Computed values

With transition-state theory on r2SCAN+rVV10 (no better than guessing on published processes), we obtain for the initial uptake of (cyclopentadienyl)tris(dimethylamido)hafnium with no inhibitor on bare Cu(111) versus α-cristobalite SiO2(101) with 4.9 Si-H per nm² (precursor at 10 Pa) (remark: this method missed its lab check on sticking probabilities; first steps on ideal surfaces, not a film's selectivity; the limits are for a further step that takes 1 s or no time; this approach missed its lab check on selectivity; uptake on Cu(111) may be too high; uptake on H-terminated cristobalite may be too low) a lower limit of log10 of the uptake rate on Cu(111) over that on H-terminated cristobalite (150 °C) of 10.4, a lower limit of log10 of the uptake rate on Cu(111) over that on H-terminated cristobalite (250 °C) of 9.9, a lower limit of log10 of the uptake rate on Cu(111) over that on H-terminated cristobalite (350 °C) of 9.0, a upper limit of log10 of the uptake rate on Cu(111) over that on H-terminated cristobalite (150 °C) of 34.9, a upper limit of log10 of the uptake rate on Cu(111) over that on H-terminated cristobalite (250 °C) of 29.7 and a upper limit of log10 of the uptake rate on Cu(111) over that on H-terminated cristobalite (350 °C) of 25.6.